Task: estimate the HSE06 hybrid DFT result for a two-dimensional (2D) nanosheet of BiSbSe3.
Answer: electron affinity 4.91 eV